crystal	space group	theory	remark	result
monoclinic cadmium metastannate	C2/m, #12	DFT (PBE)	-	shortest Cd nearest-neighbour distance 2.157 Å; largest Cd–ligand distance in the first coordination shell 2.260 Å
monoclinic La$_2$CdSnO$_6$	P2$_1$/c, #14	DFT (PBEsol)	-	shortest Cd nearest-neighbour distance 2.185 Å; largest Cd–ligand distance in the first coordination shell 2.396 Å
monoclinic H$_2$CdGeO$_4$	Pm, #6	DFT (PBEsol)	doubtful	shortest Cd nearest-neighbour distance 2.212 Å
Cd3Ga2SnO8	Cm	DFT-LDA	-	shortest Cd nearest-neighbour distance 2.120 Å; largest Cd–ligand distance in the first coordination shell 2.728 Å
monoclinic MgCd$_2$ZnO$_4$	Pm, #6	DFT (PBEsol)	-	shortest Cd nearest-neighbour distance 2.182 Å; largest Cd–ligand distance in the first coordination shell 2.239 Å
monoclinic CdHg$_5$Te$_6$	C2, #5	DFT (PBE)	-	shortest Cd nearest-neighbour distance 2.839 Å; largest Cd–ligand distance in the first coordination shell 2.994 Å
monoclinic Au$_{10}$CdSn	C2, #5	DFT (PBEsol)	-	shortest Cd nearest-neighbour distance 2.855 Å; largest Cd–ligand distance in the first coordination shell 2.952 Å
monoclinic PbCdSn$_2$S$_4$	C2/m, #12	DFT (PBEsol)	-	shortest Cd nearest-neighbour distance 2.732 Å; largest Cd–ligand distance in the first coordination shell 2.760 Å
monoclinic Cd$_3$ZnSe$_4$	Cm, #8	DFT (PBEsol)	-	shortest Cd nearest-neighbour distance 2.602 Å; largest Cd–ligand distance in the first coordination shell 2.658 Å
monoclinic CdMnSSe	Cm, #8	DFT (PBEsol)	-	shortest Cd nearest-neighbour distance 2.519 Å; largest Cd–ligand distance in the first coordination shell 2.636 Å